Simulation summary

## nitrogen incorporated in place of oxygen in the amorphous InGaZnO4 network, at an O site originally bonded to Ga at 1.93 Å, Zn at 1.95 Å, Ga at 1.97 Å
HSE06 (relaxed in HSE06) results
remark: a learned potential made the glass; not checked against measurements, and a related check on crystals missed; one site in one model
reaction energy for filling the oxygen vacancy with ½N2 (charge state 0 → -1, Fermi level at the CBM, negative if favorable): 0.66 eV
reaction energy for filling the oxygen vacancy with ½N2 (charge state +2 → -1, Fermi level at the CBM, negative if favorable): 1.73 eV